Task: estimate the PBE result for a neutral interstitial H atom in MoCoSi (No. 216) (24-atom supercell) (remark: doubtful).
Answer: electronic DOS in a window of about ±0.4 eV centered on the Fermi energy 0.897 states/eV per atom, spin polarization ratio near the Fermi energy 23.45 % and maximum site-projected spin moment 0.339 μ_B

Task: estimate the PBEsol result for Rb substituting for K in KBi2 (No. 141) (doped at 1 in 8, biaxially strained by +3.6% in the (001) plane) (remark: doubtful).
Answer: electronic DOS in a window of about ±0.4 eV centered on the Fermi energy 0.475 states/eV per atom

Task: estimate the SCAN result for TaMo2N3 (Pmm2).
Answer: electronic DOS in a window of about ±0.4 eV centered on the Fermi energy 0.427 states/eV per atom

Task: estimate the rev-vdW-DF2 result for a neutral Ti-site vacancy in TiTaAl6 (No. 65) (32-atom supercell).
Answer: electronic DOS in a window of about ±0.4 eV centered on the Fermi energy 0.294 states/eV per atom

Q: What does r2SCAN give for Mo substituting for Hf in HfTi2N3 (No. 139) (1 out of 5)?
A: The electronic DOS in a window of about ±0.4 eV centered on the Fermi energy is 0.381 states/eV per atom.

Task: estimate the r2SCAN result for Cd substituting for Al (next to 6 Al and 6 Nb) in TiNbAlC (No. 187) (1 out of 8).
Answer: electronic DOS in a window of about ±0.4 eV centered on the Fermi energy 0.330 states/eV per atom

Q: What does PBE give for As substituting for Si in CsCl-type RuSi (Pm-3m) (1 in 16)?
A: The electronic DOS in a window of about ±0.4 eV centered on the Fermi energy is 0.185 states/eV per atom.

Task: estimate the r2SCAN result for neutral Co on the Si site (site 2 of 6) in Co2PtNi3Si6 (No. 6) (24-atom supercell).
Answer: electronic DOS in a window of about ±0.4 eV centered on the Fermi energy 0.397 states/eV per atom, spin polarization ratio near the Fermi energy -29.20 %, net magnetic moment of the simulation cell (spin only) 3.911 μ_B and maximum site-projected spin moment 1.537 μ_B

Q: What does WC give for NiAgCu2Al2 (No. 99)?
A: The electronic DOS in a window of about ±0.4 eV centered on the Fermi energy is 0.316 states/eV per atom.

Task: estimate the PBEsol result for a neutral Mg-site vacancy in Mg2HgZnO4 (No. 123) (32-atom supercell).
Answer: electronic DOS in a window of about ±0.4 eV centered on the Fermi energy 0.128 states/eV per atom

Task: estimate the PBEsol result for substitutional Co in fcc Cu (1 out of 27).
Answer: electronic DOS in a window of about ±0.4 eV centered on the Fermi energy 0.390 states/eV per atom

Task: estimate the PBE+D3(BJ) result for a neutral Ti interstitial in 1T-TiS2 (P-3m1) (27-atom cell).
Answer: electronic DOS in a window of about ±0.4 eV centered on the Fermi energy 0.399 states/eV per atom